| Formula | Space group | Case | Method | Calculated smallest direct gap [eV] | Energy difference ΔE with respect to the unstrained lattice [meV atom⁻¹] | Mean biaxial stress (tension positive) [GPa] |
|---|---|---|---|---|---|---|
| W2SO5 | P4mm | +1.5% biaxial strain in the (110) plane, other dimensions held | HSE | 1.841 | 4.657 | 2.524 |